Calculated properties

Compound; Space group; Case; Theory; Configurational energy relative to the ordered P1 structure containing 58% unlike pairs [meV/atom]
ordered Mg0.625Zn0.375Se0.75Te0.25; P1; P1 atomic arrangement with 54% mixed pairs; LDA; 15.87